First-principles data

Calculations on the (102) surface of γ-TiCu [P4/nmm] with r2SCAN yield a surface energy γ of 2.15 J/m^2. Calculations on a (3 1 -3)-oriented surface of AgCd₂InS₄ [Cm, No. 8] with r2SCAN yield a surface energy γ of 0.44 J/m^2. With r2SCAN, we obtain for a (0 1 0)-oriented surface of InNb₄Ti [Cmmm, No. 65] a surface energy γ of 1.74 J/m^2. Calculations on the (001) surface of Pd5CdP [P4/mmm] with r2SCAN yield a surface energy γ of 1.37 J/m^2. Calculations on the (10-11) surface of NdAl2Ge2 [P-3m1] with r2SCAN+rVV10 yield a surface energy γ of 0.91 J/m^2. With r2SCAN, we obtain for the (20-1) surface of Fe4AlGe [C2/m] a surface energy γ of 1.83 J/m^2. With r2SCAN, we obtain for a (1 5 0)-oriented surface of Mg₄Se₅Zn [Cmc2₁, No. 36] a surface energy γ of 0.47 J/m^2. With r2SCAN, we obtain for the (11-23) surface of NbMo6 [R-3m] a surface energy γ of 3.27 J/m^2. Calculations on a (0 0 1)-oriented surface of Hg₂Mg₃Se₅ [I-4m2, No. 119] with r2SCAN (remark: may be polar) yield a surface energy γ of 1.22 J/m^2. With r2SCAN+rVV10, we obtain for a (0001)-oriented surface of Bi₁₀Te₃ [R-3m, No. 166] a surface energy γ of 0.24 J/m^2. With r2SCAN, we obtain for a (10-13)-oriented surface of Hf₃N₄Y₂ [P-3m1, No. 164] a surface energy γ of 1.45 J/m^2. With r2SCAN, we obtain for a (1 1 1)-oriented surface of O₇Zn₃Zr₂ [Cmc2₁, No. 36] a surface energy γ of 1.25 J/m^2. With r2SCAN, we obtain for a (1 0 1)-oriented surface of O₈Sc₂V₃ [C2/m, No. 12] a surface energy γ of 1.33 J/m^2. With r2SCAN+rVV10, we obtain for a (1 0 1)-oriented surface of As₂Se₂Te [C2/m, No. 12] a surface energy γ of 0.24 J/m^2. With r2SCAN, we obtain for a (0 0 1)-oriented surface of AlNSc₂ [C2/c, No. 15] a surface energy γ of 1.73 J/m^2. Calculations on the (71-1) surface of BaCu2Sn2 [C2/m] with r2SCAN+rVV10 yield a surface energy γ of 0.83 J/m^2. Calculations on a (0 2 1)-oriented surface of Ge₂O₅Sr [Pbam, No. 55] with r2SCAN yield a surface energy γ of 0.97 J/m^2. With r2SCAN, we obtain for the (211) surface of VOs [Pm-3m] a surface energy γ of 3.06 J/m^2. Calculations on a (1 0 0)-oriented surface of Hf₄N₅Ta [I4/m, No. 87] with r2SCAN yield a surface energy γ of 2.06 J/m^2. With r2SCAN, we obtain for a (10-11)-oriented surface of BaO₃Ra₂ [P-3m1, No. 164] a surface energy γ of 0.52 J/m^2. Calculations on a (1 3 -3)-oriented surface of As₃Ga₅S₃ [Cm, No. 8] with r2SCAN+rVV10 yield a surface energy γ of 0.83 J/m^2. With r2SCAN, we obtain for a (1 1 2)-oriented surface of Ag₂GeMnTe₄ [I-42m, No. 121] (remark: may be polar) a surface energy γ of 0.34 J/m^2. Calculations on a (1 3 1)-oriented surface of lithium ruthenate [C2/m, No. 12] with r2SCAN yield a surface energy γ of 1.02 J/m^2. With r2SCAN, we obtain for a (1 0 0)-oriented surface of LiO₃Sc₂ [Cmmm, No. 65] a surface energy γ of 1.10 J/m^2. With r2SCAN+rVV10, we obtain for a (0 1 0)-oriented surface of boron nitride [Fmm2, No. 42] a surface energy γ of 0.20 J/m^2. With r2SCAN, we obtain for a (0001)-oriented surface of beta-BaO₈P₂Zr (remark: may be polar) a surface energy γ of 2.08 J/m^2. With r2SCAN+rVV10, we obtain for a (0 0 1)-oriented surface of Ag₂Ba₂Te₃ [C2/m, No. 12] a surface energy γ of 0.50 J/m^2. Calculations on the (10-10) surface of Zr9Mo4B [P63/mmc] with r2SCAN yield a surface energy γ of 2.01 J/m^2. With r2SCAN+rVV10, we obtain for the (001) surface of Cu2In2SeS3 [C2] a surface energy γ of 0.65 J/m^2. Calculations on the (103) surface of Fe8C [I4/mmm] with r2SCAN yield a surface energy γ of 2.38 J/m^2. Calculations on the (210) surface of HfMnCo4 [F-43m] with r2SCAN yield a surface energy γ of 2.63 J/m^2. With r2SCAN, we obtain for a (2 0 1)-oriented surface of Er₂Ni₂Sn [P4/mbm, No. 127] (spin-unpolarized) a surface energy γ of 1.22 J/m^2.